Computed values

crystal; symmetry; system; observed; theory; remark; result
PbZrO3; Amm2; -0.8% biaxial strain in the (010) plane; -; HSE06@PBE; -; calculated band gap 3.69 eV
Mo2SeTe3; P3m1, trigonal; -; -; PBE+D3(BJ); -; "cell parameter a 3.441 angstrom; cell parameter along the c axis 13.45 angstrom; mass density 7.870 g cm⁻³; ⟨dNN⟩ 2.657 angstrom; shortest bond length from Te to its first coordination sphere 2.705 angstrom; maximum first-shell Te–neighbour separation r_max 2.717 angstrom"
ScYLu2O6; R32, rhombohedral; P = 6 GPa; -; PBEsol; -; "cell parameter a 5.640 angstrom; cell parameter along the c axis 13.83 angstrom; mass density 7.582 g cm⁻³; ⟨dNN⟩ 2.062 angstrom; shortest bond length from Lu to its first coordination sphere 2.119 angstrom; maximum first-shell Lu–neighbour separation r_max 2.161 angstrom"
zinc-blende CdTe; F-43m; +1% uniaxial strain along [001], other dimensions held; unstrained CdTe (sphalerite, F-43m): band gap 1.5 eV (at Γ); GW (G0W0@PBE); -; calculated lowest direct bandgap 1.217 eV
GeBi3GaSe7; P3m1, trigonal; -; -; r2SCAN; -; calculated lowest direct bandgap 0.681 eV
La2CoAlO6; P4/mmm, tetragonal; -; -; PBEsol; doubtful; largest atomic spin magnetic moment 1.016 μB
GaAl3N4; P-43m, cubic; [001], [110] shear strain component = +5.4%; -; PBEsol; -; lowest zone-centre optic mode frequency (negative when imaginary) 240.1 cm⁻¹
Sb2Se2Te; R3m, rhombohedral; (0001) plane strained biaxially by -2%; -; PBE+D3(BJ); -; "total energy per atom referenced to zero strain 6.247 meV per atom; average in-plane normal stress (+ tensile, − compressive) -1.818 GPa"
Cs2PdI2F4; C2/m, monoclinic; -; -; PBEsol; -; directional harmonic mean hole mass ⟨1/mh*⟩⁻¹ 0.256 m0
NbMoS4; P-3m1, trigonal; (0001) plane strained biaxially by -0.8%; -; PBE+D3(BJ); -; "total energy per atom referenced to zero strain 2.103 meV per atom; average in-plane normal stress (+ tensile, − compressive) -2.135 GPa"
PtPd2NiSi4; Pm, monoclinic; -; -; MACE-MPA-0 (machine-learned potential); -; lowest zone-centre optic mode frequency (negative when imaginary) 69.82 cm⁻¹
Ni2OSI2; Pmm2, orthorhombic; -; -; LDA+U; -; D(E) averaged from about 0.2 eV below to about 0.2 eV above EF 0.561 states/eV per atom
W4CoNi; R-3m, rhombohedral; P = 3 GPa; -; PBEsol; -; "cell parameter a 4.204 angstrom; cell parameter along the c axis 17.97 angstrom; mass density 15.45 g cm⁻³; ⟨dNN⟩ 2.377 angstrom; shortest bond length from W to its first coordination sphere 2.365 angstrom; maximum first-shell W–neighbour separation r_max 2.998 angstrom"
MgCd2HgTe4; Amm2, orthorhombic; -; -; PBE; without LO-TO splitting; top zone-centre optical mode 239 cm⁻¹
W2Mo2GeSi7; P4mm, tetragonal; -; -; PET-MAD-S 1.6 (machine-learned potential); -; mean atomic volume 13.5 A^3/atom
ScLuO3; P3m1, trigonal; (0001) plane strained biaxially by +0.8%; -; PBE; -; "total energy per atom referenced to zero strain 1.370 meV per atom; average in-plane normal stress (+ tensile, − compressive) 2.219 GPa"
PtPdF8; C2; +1% uniaxial strain along [100], other dimensions held; -; PBEsol; doubtful; directional harmonic mean hole mass ⟨1/mh*⟩⁻¹ 3.248 m0
KLiBi2O6; R3, rhombohedral; -; -; SevenNet-0+D3(BJ) (machine-learned potential); -; "VRH shear modulus G 46.94 GPa; VRH Young's modulus 119.0 GPa; C11 146.1 GPa; C12 53.32 GPa; C13 56.50 GPa; C33 140.8 GPa"
Zr2CSi; Pmmn, orthorhombic; P = 1.5 GPa; -; PBE; -; D(E) averaged from about 0.2 eV below to about 0.2 eV above EF 0.274 states/eV per atom
HfZrN2; P4/mmm, tetragonal; (001) plane strained biaxially by +0.8%; -; PBEsol; without LO-TO splitting; top zone-centre optical mode 533 cm⁻¹
HfSi3C2Ge2; P3m1, trigonal; P = 6 GPa; -; rSCAN; -; D(E) averaged from about 0.2 eV below to about 0.2 eV above EF 0.363 states/eV per atom
Pb2TiSnO6; P4/mmm, tetragonal; -; -; PBEsol; -; mean atomic volume 12.8 A^3/atom
Sc3In2N5; I4/mmm; -; -; vdW-DF2; -; mean atomic volume 13.0 A^3/atom
GaAl5As6; P3m1, trigonal; -; -; HSE06@PBE; -; calculated band gap 2.02 eV
Sc2MgO4; R3m, rhombohedral; P = 5 GPa; -; rigid-ion Morse (force field); -; mean atomic volume 12.2 A^3/atom
AgInSe2; R-3m, rhombohedral; +1.6% strain applied along the [1-100] axis; -; PBEsol; -; "D(E) averaged from about 0.2 eV below to about 0.2 eV above EF 0.357 states/eV per atom; ⟨vF⟩ 4.768 10⁵ m/s; total energy per atom referenced to zero strain 1.100 meV per atom; axial stress under uniaxial loading (tensile positive) 1.084 GPa"
PbSiGe2; P-4m2, tetragonal; +1% strain applied along the [110] axis; -; AM05; doubtful; D(E) averaged from about 0.2 eV below to about 0.2 eV above EF 0.095 states/eV per atom
Bi2Mn2O3Se2; I4/mmm, tetragonal; +1% strain applied along the [100] axis; -; LDA; not the ground state; calculated band gap 0.00 eV
Mo2S2SeTe; P3m1, trigonal; -2% strain applied along the [0001] axis; -; PBE+D2; -; "total energy per atom referenced to zero strain 1.539 meV per atom; axial stress under uniaxial loading (tensile positive) -1.427 GPa"
PtFeCo3Ni3; P4mm, tetragonal; -; -; MACE-MPA-0 (machine-learned potential); -; bulk modulus 201 GPa
Pb3HfTi2O9; P4/mmm, tetragonal; -; -; PBEsol; -; mean atomic volume 12.7 A^3/atom
SnGe; C2/m, monoclinic; (010) plane strained biaxially by +1.5%; -; PBE; doubtful; ⟨vF⟩ 8.352 10⁵ m/s